{"formula": "monoclinic Sc₃Se₂S₂", "sg": "C2/m", "case": "(101) facet", "xc": "r2SCAN", "surface energy σ [J/m2]": 0.58}
{"formula": "monoclinic Al₄Ga₃Ag₂TlSe₁₂", "sg": "P2₁", "xc": "HSE06", "calculated E_gap [eV]": 2.86}
{"formula": "Li2LuYFe2H12", "sg": "I-42d", "xc": "PBEsol", "D_calc [g/cc]": 4.86}
{"formula": "cubic Ru₄TiSc₃", "sg": "Im3̄m", "xc": "Meep, on r2SCAN", "wire-grid polarizer extinction ratio at 365 nm [dB]": 40.4, "wire-grid transmission for the passed polarisation at 365 nm [%]": 63}
{"formula": "cubic NiMgCa₄", "sg": "F4̄3m", "xc": "revTPSS", "D_calc [g/cc]": 2.24, "D(EF) [per eV per atom]": 0.80}
{"formula": "Zn2GeSe4", "sg": "I-42m", "xc": "r2SCAN", "electronic dielectric permittivity εel (r2SCAN meta-GGA)": 6.81}
{"formula": "Sr2MgBi2", "sg": "Cmc21", "case": "temperature: 600, bands: hse06, carriers: holes, doping: 19", "xc": "strained cells' levels (r2SCAN, without spin-orbit coupling)", "deformation potential constant for holes [eV]": 2.7}
{"formula": "NaY2SeS2", "sg": "P63/mmc", "xc": "r2SCAN", "magnetization M [Bohr magnetons per atom]": 0.00}
{"formula": "hexagonal AlC₆As", "sg": "P6₃mc", "xc": "r2SCAN, of the electrons alone, at long wavelengths", "birefringence δ": 0.354, "index of refraction (n)": 1.968}
{"formula": "cubic Nb₆NiBi₄Te₁₀", "sg": "I4̄3m", "xc": "r2SCAN+rVV10", "mean atomic volume [Å³/atom]": 23.7}
{"formula": "KBa2SrTi2Ta2O12", "sg": "R-3m", "xc": "r2SCAN", "magnetization M [Bohr magnetons per atom]": 0.00}
{"formula": "hexagonal Zr₂CN", "sg": "P6₃/mmc", "xc": "PBEsol", "bulk modulus [GPa]": 252}